DFT results

| crystal | case | theory | result |
|---|---|---|---|
| pristine W(110) | reaction [C5H7O2]* + HfCp(OMe)3 → OMe* + [C5H7O2]Hf(C5H5)(OMe)2* (HfCp(OMe)3 = (cyclopentadienyl)trimethoxohafnium) at a full inhibitor layer of acetylacetone (enol) (bound by Hacac → C5H7O2* + ½ H2; 2.7 per nm²), simulation cell cross-section 1.48 nm² | r2SCAN+rVV10 | Bader charge of the reacting W atom at the transition state 0.44 e; Bader charge of the reacting Hf atom at the transition state 2.54 e |
| clean m-WO3(001) | ligand transfer O* + SF4 → O-SF3* + F*, which hands F to a top W atom (originally bonded to 5 O), 1.08 nm^2 surface supercell | r2SCAN+rVV10 | Bader charge of the reacting W atom at the transition state 3.21 e; Bader charge of the reacting O atom at the transition state -0.91 e; Bader charge of the reacting S atom at the transition state 2.48 e; Bader charge of the reacting F atom at the transition state -0.67 e |